First-principles data

OH-terminated m-HfO2(-111) (terminal OH: 2.3 nm⁻², bridging OH: 2.3 nm⁻²), O atom (bonded to C and Si, and to Hf of the surface) of intact adsorbed SiMe3(OEt), coverage 0.76 per nm² | PBEsol ΔSCF on r²SCAN+rVV10 geometries (remark: its lab check passed, but had no case like this) | O 1s XPS binding energy referred to the vacuum level of the surface before adsorption and calibrated to a single measured peak: 537.78 eV | O 1s binding energy shift relative to the substrate peak: 2.44 eV
am-SiO2 with a surface OH concentration of 4.1 per nm², O atom (in a molecule with no bond to the surface; bonded to C; accepting 2 H bonds from O) of intact adsorbed tBuCOOH, coverage 0.69 per nm² | HSE06 ΔSCF on r²SCAN+rVV10 geometries (remark: its lab check passed, but had no case like this; one small patch, and a learned potential made the glass; the surface is metastable, as it has a lower form) | O 1s XPS binding energy referred to the vacuum level of the surface before adsorption and calibrated to a single measured peak: 538.09 eV | O 1s binding energy shift relative to the substrate peak: -0.08 eV